* alpha-alumina, Pt_Al, defect charge of +1: r²SCAN on-site force constant of Pt along the softest direction 49.3 eV/Å², intermediate principal value of the onsite force-constant tensor Φii of the platinum atom 53.8 eV/Å², largest eigenvalue of the on-site force-constant matrix of Pt 53.8 eV/Å²
* diamond (carbon), Pt_C, net charge: -1, number of unpaired electrons: 3: PBEsol (remark: its small supercell probably lowers the symmetry; from a small supercell, whose images affect the defect strongly) diagonal element of the isotropic on-site force-constant matrix of Pt 44.1 eV/Å²